Formula, System, Functional, Remark, Fermi contact term for ⁶⁹Ga [MHz], Ga-69 dipolar hyperfine constant A_dip (A∥ = A_iso + 2A_dip) [MHz]
GaN (gallium nitride), "In–Cd complex (InGa–CdGa), charge +1, spin 1, about C1 symmetry, nucleus: Ga with 4 N at 1.93 to 1.96 Å, 1.96 Å from the atom with the most spin", DD-PBE0 on HSE06 geometries, the isotropic part lacks core polarization, -41.7, 1.24
monoclinic Ga₂O₃, "Mg–Ge complex (MgGa–GeGa), charge +1, spin 1/2, on the Ga site with 4 O at a mean 1.84 Å and the Ga site with 6 O at a mean 2.00 Å, about C1 symmetry, nucleus: Ga with 4 O at 1.82 to 1.90 Å, 1.9 Å from the atom with the most spin, the lower in isotropic coupling's size of 2 such", PBEsol on HSE06 geometries, the isotropic part lacks core polarization, -46.6, -1.09